Calculated properties

Calculations on orthorhombic CaCrPa2O8 (No. 65) with r2SCAN yield an energy separation to the next valence band of the same spin of 0.00 eV.
Calculations on MnO2 (Pbcn) with r2SCAN+U yield an energy separation to the next valence band of the same spin of 0.47 eV.
With r2SCAN+U, we obtain for triclinic Li3Ni(BO3)2 (No. 2) an energy separation to the next valence band of the same spin of 0.00 eV.
Calculations on tetragonal Ac2NiO4 (No. 139) with r2SCAN+U yield an energy separation to the next valence band of the same spin of 0.45 eV.
Calculations on SrHgF6 (R-3m) with r2SCAN yield an energy separation to the next valence band of the same spin of 0.00 eV.
Calculations on trigonal RbKRhCl6 (No. 149) with r2SCAN+rVV10 yield an energy separation to the next valence band of the same spin of 0.01 eV.
With r2SCAN, we obtain for LiMnRuO6 (C2) an energy separation to the next valence band of the same spin of 0.37 eV.
Calculations on rhombohedral Sr3PbNiO6 (No. 167) with r2SCAN+U yield an energy separation to the next valence band of the same spin of 0.00 eV.